crystal; space group; case; functional; remark; result
Na3AgS2; Ibam, no. 72; under biaxial strain of +1% in the (001) plane, other dimensions fixed; PBEsol; -; "hole eff. mass (directional harmonic avg.) 1.259 mₑ; strain energy per atom 0.721 meV atom⁻¹; mean in-plane normal stress in the tension-positive convention 0.725 GPa"
PtPdSi; F-43m, no. 216; -; PET-OMat-S (machine-learned potential); -; "G_Hill 35.25 GPa; aggregate Young's modulus Y (VRH) 99.01 GPa; second-order elastic constant C11 207.2 GPa; second-order elastic constant C12 155.3 GPa; second-order elastic constant C44 43.30 GPa; VRH Poisson's ratio 0.404"
Mo3SnS8; Pmm2, no. 25; (010)-plane biaxial strain: +2.4%; PBE+D3(BJ); -; "a 3.302 Å; b lattice parameter 11.76 Å; cell parameter along the c axis 5.933 Å; ρ_calc 4.777 g/cm³; average distance from each atom to its closest neighbor 2.439 Å; shortest Mo nearest-neighbour distance 2.406 Å"
ordered SrHf0.5Ti0.5O3; P4/mbm, no. 127; -; rSCAN; doubtful: it includes the strain energy of another functional's geometry; total-energy difference E − E(ordered I4/m) -0.403 meV atom⁻¹